DFT results

LaZrRh [P4/nmm] by DFT-r2SCAN => bare Drude plasma energy 4.40 eV, smallest principal Drude plasma energy ħω_p 4.22 eV, lowest plasmon energy ħω_pl 12.24 eV, total solar absorptance of an opaque surface 45 %, T_lum (film thickness 10 nm) 27 %, width of the hyperbolic region 0.00 eV
Y3CuSe2 [C2/m] by DFT-r2SCAN => bare Drude plasma energy 2.21 eV, smallest principal Drude plasma energy ħω_p 1.89 eV, lowest plasmon energy ħω_pl 15.13 eV, negative of the ratio of the real to the imaginary part of the permittivity at 633 nm 0.06, total solar absorptance of an opaque surface 54 %, T_lum (film thickness 10 nm) 56 %